DFT results

Se1 Te3 Ti1 Zr1, two-dimensional crystal / DFT-PBEsol / average nearest-neighbor distance 2.699 Å / out-of-plane distance between the outermost atoms 3.742 Å / lattice parameter a 7.362 Å / cell length b 12.80 Å / average distance d_avg from Se to the 3 nearest atoms 2.586 Å / average distance d_avg from Te to the 3 nearest atoms 2.824 Å
trigonal Mg1 Te3 Zn2 in No. 156, (11-20) slab, 6.5 Å film / DFT-r2SCAN / average nearest-neighbor distance 2.626 Å / slab thickness between the outermost nuclei 4.923 Å / minimum distance between any two atoms 2.579 Å
orthorhombic Li1 Sb1 Sr1 in No. 62, (010) slab, 4.7 Å film / DFT (LDA) / average nearest-neighbor distance 2.861 Å / slab thickness between the outermost nuclei 2.939 Å / minimum distance between any two atoms 2.803 Å
Pb5SSe2Te2 in R3m, (010) surface, 4.4 Å film / DFT-PBEsol / average nearest-neighbor distance 2.820 Å / slab thickness between the outermost nuclei 2.425 Å / minimum distance between any two atoms 2.697 Å
cubic Pt (platinum) in No. 225, (110) slab, 12.6 Å film / DFT-PBE / average nearest-neighbor distance 2.726 Å / slab thickness between the outermost nuclei 10.95 Å / minimum distance between any two atoms 2.698 Å
rock-salt cadmium(II) oxide, (001) slab, 9.4 Å film / DFT-PBEsol / average nearest-neighbor distance 2.344 Å / slab thickness between the outermost nuclei 7.062 Å / minimum distance between any two atoms 2.336 Å
monoclinic Mg2 O8 Sn3 in No. 12, (100) slab, 14.8 Å film / DFT-PBEsol / average nearest-neighbor distance 2.016 Å / slab thickness between the outermost nuclei 12.69 Å / minimum distance between any two atoms 1.890 Å
trigonal BaHfS3 (barium hafnium sulfide) in No. 156, (11-20) slab, 4.4 Å film / DFT-PBEsol / average nearest-neighbor distance 2.478 Å / slab thickness between the outermost nuclei 4.885 Å / minimum distance between any two atoms 2.288 Å
orthorhombic HfTiO4 (hafnium titanate) in No. 18, (010) slab, 5.1 Å film / DFT-PBEsol / average nearest-neighbor distance 1.863 Å / slab thickness between the outermost nuclei 4.098 Å / minimum distance between any two atoms 1.797 Å
rhombohedral Cd2 S1 Se1 in No. 166, (11-20) slab, 4.0 Å film / DFT-PBE / average nearest-neighbor distance 2.539 Å / slab thickness between the outermost nuclei 2.531 Å / minimum distance between any two atoms 2.512 Å
tetragonal B1 S4 V1 in No. 82, (100) slab, 5.0 Å film / DFT-PBEsol / average nearest-neighbor distance 1.981 Å / slab thickness between the outermost nuclei 2.389 Å / minimum distance between any two atoms 1.949 Å
monoclinic Ag2 Cu3 Ni1 in No. 12, (100) slab, 8.0 Å film / DFT-PBEsol / average nearest-neighbor distance 2.527 Å / slab thickness between the outermost nuclei 6.840 Å / minimum distance between any two atoms 2.451 Å
NaTl-type LiZn in Fd-3m, (111) surface, 3.5 Å film / DFT-PBEsol / average nearest-neighbor distance 2.626 Å / slab thickness between the outermost nuclei 2.774 Å / minimum distance between any two atoms 2.478 Å
Ni2CuZn3 in P4/mmm, (110) surface, 7.6 Å film / DFT-PBEsol / average nearest-neighbor distance 2.453 Å / slab thickness between the outermost nuclei 5.843 Å / minimum distance between any two atoms 2.394 Å
rhombohedral Ni1 Pd1 in No. 166, (11-20) slab, 5.3 Å film / DFT (LDA) / average nearest-neighbor distance 2.438 Å / slab thickness between the outermost nuclei 4.027 Å / minimum distance between any two atoms 2.399 Å
Cd3HgCl5Br3 in Cm, sheet, 2 layers / PBE+D3(BJ) / average nearest-neighbor distance 2.699 Å / out-of-plane distance between the outermost atoms 9.366 Å / average spacing between adjacent layers 6.084 Å